Within rVV10, W3VS5Se3 [P3m1] is found to have a mean density of states in a window of roughly ±0.4 eV centred on EF of 0.173 states/eV per atom, a DOS spin polarization near EF of -24.71 % and a largest single-site spin moment (m_max) of 0.791 μ_B.

Within r2SCAN, a Sb_Ta center in D022 tantalum trialuminide (1 in 9) is found to have a mean density of states in a window of roughly ±0.4 eV centred on EF of 0.303 states/eV per atom.

A Si_Ga center in YPd3Ga4 [P4/mmm] (1 in 16) was studied in r2SCAN+D3(BJ), where its mean density of states in a window of roughly ±0.4 eV centred on EF equals 0.433 states/eV per atom.

A neutral V_Mg center in MgPd2Zn [I4/mmm] (32-atom cell) was studied in r2SCAN+SOC, where its mean density of states in a window of roughly ±0.4 eV centred on EF equals 0.240 states/eV per atom.